Ir(001) surface, 9.6 Å thick film
functional: PBEsol
work function: 5.69 eV
lab value: work function 5.67 eV (fcc, single crystal, (001) face)

CuPt-ordered Ga2PAs (R3m), (11-20) surface, 7.8 Å film
functional: PBE+D3(BJ)
surface energy: 0.88 J/m²

GeBiInTe4 (#160)
functional: PBE+rVV10L
remark: doubtful: it includes the strain energy of another functional's geometry
energy of formation: -0.18 eV per atom

alumotantite (AlTaO4), (010) face, 5.6 Å thick film
functional: AM05
calculated band gap: 4.39 eV

Ga3PAsSb (#156)
functional: SevenNet-l3i5 (machine-learned potential)
elastic constant C44: 26.35 GPa

HgZnS2(11-20) surface (#160), 7.9 Å thick film
functional: optB86b-vdW
electron affinity: 4.66 eV

InGaO3 (#148), neutral vacant In site (Va_In), 40-atom supercell
functional: revPBE
net spin moment of the cell: 3 μB
largest spin moment on one atom: 0.507 μB

Cu2GaBSe4 (#82)
functional: PET-MAD-S 1.6+D3(BJ) (machine-learned potential)
elastic constant C44: 49.05 GPa
Poisson's ratio (Hill average): 0.293
longitudinal speed of sound in a polycrystal: 4.691 km/s
transverse speed of sound in a polycrystal: 2.540 km/s
elastic Debye temperature: 316.3 K

beta-MoB2(11-20) surface (#166), 7.5 Å thick film
functional: PBEsol
surface energy: 3.39 J/m²

Mg5Zn2O7 (#12), Cu on the Mg site (Cu_Mg) (site 1 of 3), doped with 10% copper
functional: PBE
lattice constant a: 10.04 Å
lattice constant b: 3.039 Å
lattice constant c: 9.030 Å
mean distance from the doped site to its 6 nearest neighbours: 2.166 Å
change in volume per atom: 0.348 %

Sc3In2N5 (#71)
functional: r2SCAN
remark: doubtful
mean electron mass: 0.51 electron masses

alpha-Bi2Se3, free-standing 2D crystal, 2L
functional: PBE+D3
electron affinity: 5.07 eV

Na3In2CoO6 (C2/m)
functional: PBEsol
volume: 11.4 Å³ per atom

beta-Ge3N4 (#176), Sb on the Ge site (Sb_Ge), 1-in-12 replacement
functional: PBE
lattice constant a: 8.232 Å
lattice constant c: 3.163 Å
mean distance from the doped site to its 4 nearest neighbours: 2.052 Å
change in volume per atom: 3.527 %

AgCuI2 (P3m1), neutral I vacancy (next to 1 Ag and 3 Cu), 36-atom cell, from the pure elements
functional: rVV10
remark: doubtful: it includes the strain energy of another functional's geometry
defect formation energy: 4.05 eV

GaP(110) surface, 9.6 Å thick film
functional: rSCAN
calculated smallest direct gap: 1.916 eV
lab value: bulk GaP (F-43m): smallest direct gap 2.88 eV (0 K, optical absorption)